Simulation summary

Compound  System  Functional  Remark  E$_{seg}$(Lu) vs. slab center, negative means segregation is favored [eV per Lu]
free-standing (0001) film of 6 cation layers cut from hexagonal (P-3m1) La$_2$O$_3$  1 Lu on La sites per 53 Å² surface cell, in the second cation layer, 2×2 supercell, bare, hkl referred to 3.9 × 3.9 × 6.1 Å  r2SCAN on r2SCAN+rVV10 geometries  the same calculation in r2SCAN+rVV10 missed its lab check  -0.150
free-standing (101) slab of tetragonal (P42/nmc) ZrO$_2$ with 6 cation layers  indexed to lattice parameters 3.6, 3.6 and 5.2 Å, clean slab, each 45 Å² surface cell containing 1 O vacancy and 2 Lu on outermost-layer Zr sites  LDA on r2SCAN+rVV10 geometries  the same calculation in r2SCAN+rVV10 missed its lab check; the doped film is only metastable with the dopants in the middle  -0.324